{"compound": "β-lead(II) oxide", "method": "r²SCAN", "hole Fröhlich mass [m0]": 7.0, "electron effective mass in the Fröhlich model [m0]": 0.35}
{"compound": "Zr3Lu4O12", "space_group": "P1, triclinic", "method": "r²SCAN", "hole Fröhlich mass [m0]": 9.5, "electron effective mass in the Fröhlich model [m0]": 5.1}
{"compound": "CuPt-ordered InAs0.5P0.5", "method": "r²SCAN", "hole Fröhlich mass [m0]": 0.35, "electron effective mass in the Fröhlich model [m0]": 0.043}
{"compound": "WMg3N4", "space_group": "Pmn2_1, orthorhombic", "method": "r²SCAN", "hole Fröhlich mass [m0]": 2.2, "electron effective mass in the Fröhlich model [m0]": 3.5}
{"compound": "high-pressure clinoenstatite (magnesium metasilicate)", "space_group": "C2/c, monoclinic", "method": "r²SCAN", "hole Fröhlich mass [m0]": 3.7, "electron effective mass in the Fröhlich model [m0]": 0.43}
{"compound": "ordered CdTe0.75S0.25", "space_group": "Pmm2, orthorhombic", "method": "r²SCAN", "hole Fröhlich mass [m0]": 0.51, "electron effective mass in the Fröhlich model [m0]": 0.10}
{"compound": "double perovskite strontium magnesium tungstate", "space_group": "I4/m, tetragonal", "method": "r²SCAN", "hole Fröhlich mass [m0]": 2.9, "electron effective mass in the Fröhlich model [m0]": 1.6}
{"compound": "Pr2(C2O4)(HPO3)2·4H2O", "space_group": "P-1", "method": "r²SCAN", "remark": "The zero-point shift is larger than 1.5 eV, far beyond any that we have tested, so it's doubtful; By 300 K the gap moves by over half of itself, which is too much for a theory of second order", "hole Fröhlich mass [m0]": 25, "electron effective mass in the Fröhlich model [m0]": 16}
{"compound": "tetragonal niobium oxyphosphate", "method": "r²SCAN", "hole Fröhlich mass [m0]": 2.3, "electron effective mass in the Fröhlich model [m0]": 2.6}
{"compound": "Bi2BaO6", "space_group": "P-31m, trigonal", "method": "r²SCAN", "hole Fröhlich mass [m0]": 4.1, "electron effective mass in the Fröhlich model [m0]": 0.47}
{"compound": "SnCuYS3", "space_group": "P2_1/m, monoclinic", "method": "r²SCAN", "hole Fröhlich mass [m0]": 0.90, "electron effective mass in the Fröhlich model [m0]": 1.0}
{"compound": "1:2 ordered perovskite barium magnesium niobate", "method": "r²SCAN", "hole Fröhlich mass [m0]": 1.9, "electron effective mass in the Fröhlich model [m0]": 0.93}
{"compound": "Al2Ag2Te3Se", "space_group": "C2, monoclinic", "method": "r²SCAN", "hole Fröhlich mass [m0]": 0.45, "electron effective mass in the Fröhlich model [m0]": 0.15}
{"compound": "1T-platinum disulfide", "space_group": "P-3m1, trigonal", "method": "r²SCAN", "hole Fröhlich mass [m0]": 0.61, "electron effective mass in the Fröhlich model [m0]": 0.34}
{"compound": "ZrP2S6", "space_group": "P4_2/m, tetragonal", "method": "r²SCAN", "hole Fröhlich mass [m0]": 1.2, "electron effective mass in the Fröhlich model [m0]": 0.84}
{"compound": "Sr2ZrO4", "space_group": "Pbam", "method": "r²SCAN", "hole Fröhlich mass [m0]": 2.9, "electron effective mass in the Fröhlich model [m0]": 0.80}
{"compound": "ordered Ge0.75Si0.25O2", "space_group": "P3_221, trigonal", "method": "r²SCAN", "hole Fröhlich mass [m0]": 21, "electron effective mass in the Fröhlich model [m0]": 0.47}
{"compound": "Cd2Ge2AsP3", "space_group": "C2, monoclinic", "method": "r²SCAN", "hole Fröhlich mass [m0]": 0.23, "electron effective mass in the Fröhlich model [m0]": 0.080}
{"compound": "tarbuttite (zinc hydroxyphosphate)", "method": "r²SCAN", "hole Fröhlich mass [m0]": 3.9, "electron effective mass in the Fröhlich model [m0]": 0.43}
{"compound": "2H-aluminum nitride", "method": "r²SCAN", "hole Fröhlich mass [m0]": 1.5, "electron effective mass in the Fröhlich model [m0]": 0.31}
{"compound": "sanbornite (barium disilicate)", "method": "r²SCAN", "hole Fröhlich mass [m0]": 4.5, "electron effective mass in the Fröhlich model [m0]": 0.48}
{"compound": "α-SnSe", "space_group": "Pnma", "method": "r²SCAN", "hole Fröhlich mass [m0]": 0.36, "electron effective mass in the Fröhlich model [m0]": 0.24}
{"compound": "lithiowodginite (Ta3LiO8)", "method": "r²SCAN", "hole Fröhlich mass [m0]": 2.6, "electron effective mass in the Fröhlich model [m0]": 1.4}
{"compound": "ordered Ge0.25Si0.75", "space_group": "P-4m2, tetragonal", "method": "r²SCAN", "hole Fröhlich mass [m0]": 0.31, "electron effective mass in the Fröhlich model [m0]": 0.33}